Simulation summary

| Formula | Symmetry | Case | Method | Remark | Result |
|---|---|---|---|---|---|
| tetragonal BiTe | P4/mmm | - | LDA | - | density of states within about 0.4 eV of the Fermi level 0.507 states/eV per atom |
| tetragonal B2PAs | I-42d | - | Hartree-Fock | - | volume 13 Å³ per atom |
| Ti3NbC3 | Cmcm | - | PBEsol | - | elastic Debye temperature 734.4 K |
| tetragonal Zn2SeS | P-4m2 | - | HSE06 | - | lattice constant a 3.936 Å; lattice constant c 11.11 Å; density 4.665 g/cm³; mean distance to the nearest neighbour 2.399 Å |
| orthorhombic IrPt2Cu3 | Pmmm | lattice fixed to that of CoPt2Cu3 | PBEsol | - | mean distance to the nearest neighbour 2.503 Å; mean distance from the Ir site to its 12 nearest neighbours 2.673 Å |
| Cu2InAlO4 | P2/m | +0.5% biaxial strain in the (100) plane | SevenNet-l3i5 (machine-learned potential) | - | energy relative to the unstrained cell 0.394 meV/atom; mean in-plane stress, positive in tension 1.052 GPa |
| trigonal Na3RbK2Bi2 | P3m1 | - | r²SCAN | - | energy of formation -0.4 eV per atom |
| monoclinic Ga3S4 | C2/m | - | LDA | - | density of states within about 0.2 eV of the Fermi level 0.193 states/eV per atom |
| tetragonal Cr2Pt9Cu | I4/mmm | I4/mmm ordering, 56% unlike pairs | MACE-MPA-0 (machine-learned potential) | - | energy relative to the P4/mmm order -0.426 meV/atom |
| rhombohedral TiV2CrC4 | R3m | under biaxial strain of +0.75% in the (0001) plane | r²SCAN | - | strain normal to the (0001) plane -0.461 % |
| hexagonal CuCrO2 | P6_3/mmc | +1.5% biaxial strain in (0001), no Poisson relaxation | LDA | - | net moment 0.8 μB per atom |
| monoclinic AgAuCl4 | C2/m | +4.5% uniaxial deformation along [001], cell otherwise fixed | r2SCANh | - | theoretical smallest direct gap 1.952 eV |
| rhombohedral As10Te3 | R-3m | - | LDA | - | density of states within about 0.4 eV of the Fermi level 0.169 states/eV per atom |
| TiRu3Al5 | Imm2 | at 10 GPa | r²SCAN | - | longest distance from Ti to its first shell of neighbours 2.914 Å; change in volume -6.186 % |
| tetragonal Ir2Mo2Si3Ge | P4mm | - | BEEF-vdW | - | volume 14 Å³ per atom |
| trigonal TlNiGaF6 | P312 | - | CHGNet 0.3.0 (machine-learned potential) | - | lowest optical phonon at the zone centre (negative if imaginary) 19.61 cm⁻¹ |
| orthorhombic Sc7Fe2Te2 | Imm2 | - | PBEsol | - | energy of formation -0.5 eV per atom |
| NbNiSi | Pnma | - | PBEsol | - | volume 13 Å³ per atom |
| hexagonal Mg4Pd2GaAl | P-6m2 | - | HSEsol | - | density of states within about 0.2 eV of the Fermi level 0.228 states/eV per atom |
| monoclinic InHfZr2N4 | P2/m | - | PBEsol | - | density of states within about 0.2 eV of the Fermi level 0.329 states/eV per atom; shear modulus (Hill average) 124.4 GPa; Young's modulus (Hill average) 318.2 GPa; Poisson's ratio (Hill average) 0.279; longitudinal speed of sound in a polycrystal 6.625 km/s; transverse speed of sound in a polycrystal 3.666 km/s |
| trigonal Rh3Ni2Cu | P3m1 | - | PET-OMat-S (machine-learned potential) | - | shear modulus (Hill average) 83.84 GPa; Young's modulus (Hill average) 220.9 GPa; elastic constant C11 342.3 GPa; elastic constant C12 147.1 GPa; elastic constant C13 128.3 GPa; elastic constant C33 327.7 GPa |
| triclinic C16H4F6P2Te2 | P-1 | - | rVV10 | - | theoretical band gap 1.0 eV |
| tetragonal NaReO4 | I4_1/amd | - | mBJ | doubtful | mean electron mass 5.55 electron masses |
| tetragonal Ni3GeTe4 | I-42m | - | r²SCAN | - | theoretical band gap 0.0 eV |